First-principles data

When the (110) α-CuInSe2 surface (4.1 Å slab) is calculated with DFT-PBEsol, the surface energy γ is 0.4 J/m2.
We ran MACE-MPA-0 (machine-learned potential) on the (11-20) surface of Sn3SSeTe [P3m1] (6.4 Å film) and found that its surface energy γ is 0.3 J/m2.
We ran DFT-r2SCAN on the (110) CsCl-type RuSi surface (6.1 Å slab) and found that its surface energy γ is 1.8 J/m2.
We ran DFT-PBEsol on the (001) surface of monoclinic InGaO3 [C2/m] (5.9 Å film) and found that its surface energy γ is 1.2 J/m2.
When the (010) CoNiGeSi surface [No. 26] (5.8 Å slab) is calculated with DFT-PBE (remark: doubtful: it includes the strain energy of another functional's geometry), the surface energy γ is 2.3 J/m2.
When the (100) surface of HfTiN [Pmn21] (4.7 Å film) is calculated with AM05 (remark: doubtful: it includes the strain energy of another functional's geometry), the surface energy γ is 2.7 J/m2.
We ran DFT-PBE on the (010) surface of Hg2SSe [Cm] (4.3 Å film) (remark: doubtful: it includes the strain energy of another functional's geometry) and found that its surface energy γ is 0.1 J/m2.
In experiments on Zr (α (hcp), P63/mmc), the mean surface energy is 1.9 J/m². We ran PET-OMAD-S (machine-learned potential) on the (10-11) α-Zr surface [No. 194] (12.1 Å slab) and found that its surface energy γ is 1.6 J/m2.
When the (110) ordered Si0.5Ge0.5O2 surface [No. 109] (8.6 Å slab) is calculated with DFT-r2SCAN, the surface energy γ is 1.2 J/m2.
When the (110) ordered InBr0.5I0.5 surface [No. 38] (9.8 Å slab) is calculated with PET-OMat-S (machine-learned potential), the surface energy γ is 0.1 J/m2.
When the (110) CuAsN2 surface [No. 122] (9.6 Å slab) is calculated with SCAN (remark: doubtful: it includes the strain energy of another functional's geometry), the surface energy γ is 0.9 J/m2.
We ran DFT-PBE on the (100) NbMoPd2Si2 surface [No. 31] (3.7 Å slab) and found that its surface energy γ is 1.9 J/m2.